DFT results

DFT (LDA) predicts that neutral Ag_Y (site 2 of 3) in Ag4 Ca1 Y3 [P4/mmm] (32-atom supercell, elemental reference states) (remark: doubtful: it includes the strain energy of another functional's geometry) has a formation energy of 1.37 eV.